{"compound": "Zr3CN2", "space_group": "P6322", "method": "PBEsol", "bulk modulus B_0 [GPa]": 252}
{"compound": "Cu2InGaO4", "space_group": "P-3m1", "method": "PBE", "bulk modulus B_0 [GPa]": 130}
{"compound": "IrWO4", "space_group": "Cmmm", "method": "PET-OMAD-S (machine-learned potential)", "bulk modulus B_0 [GPa]": 271}
{"compound": "NbTaN2", "space_group": "Imm2", "method": "PBE", "bulk modulus B_0 [GPa]": 326}
{"compound": "zinc silicon nitride", "space_group": "R3m", "method": "PBE", "bulk modulus B_0 [GPa]": 168}
{"compound": "SnHfSe4", "space_group": "P2/m", "method": "PBE+D3(BJ)", "bulk modulus B_0 [GPa]": 35}
{"compound": "In4CdZnO8", "space_group": "F-43m", "method": "PBEsol", "bulk modulus B_0 [GPa]": 141}
{"compound": "AlScY2N4", "space_group": "R3m", "method": "PBE", "bulk modulus B_0 [GPa]": 179}
{"compound": "In4ZnMgO8", "space_group": "F-43m", "method": "MACE-MPA-0 (machine-learned potential)", "bulk modulus B_0 [GPa]": 130}
{"compound": "RuNi3Si8", "space_group": "Pm-3m", "method": "PET-OMat-S (machine-learned potential)", "bulk modulus B_0 [GPa]": 156}
{"compound": "WMoCuLi2O8", "space_group": "P1", "method": "PBE", "bulk modulus B_0 [GPa]": 69}
{"compound": "Ta6SnSb", "space_group": "Pm-3", "method": "PBE", "bulk modulus B_0 [GPa]": 184}
{"compound": "Ni3Ru3ZrSc", "space_group": "P-4m2", "method": "MACE-MPA-0 (machine-learned potential)", "bulk modulus B_0 [GPa]": 165}
{"compound": "Ge2TiSiN4O2", "space_group": "P1", "method": "SevenNet-l3i5 (machine-learned potential)", "bulk modulus B_0 [GPa]": 87}
{"compound": "Li2SbAsO6", "space_group": "R3", "method": "SevenNet-l3i5 (machine-learned potential)", "bulk modulus B_0 [GPa]": 78}
{"compound": "ScInN2", "space_group": "C2/m", "method": "MACE-MPA-0 (machine-learned potential)", "bulk modulus B_0 [GPa]": 172}